Calculated properties

formula; space group; case; theory; result
kesterite Cu2BeSnSe4; -; cobalt at an interstitial site (Co(i)); the study of a defect (r2SCAN, against HSE06's band edges); "formation energy of the defect with the Fermi level at mid-gap, under growth conditions that favour it 1.82 eV; interstitial formation energy at mid-gap (elemental reference) 1.79 eV"
FeIr4; I4/m; dilute Re solute; r2SCAN meta-GGA; "ΔH_sol(Re) -0.43 eV; Re solution enthalpy at saturation 0.33 eV; lattice volume change per dissolved rhenium atom 2.3 Å³"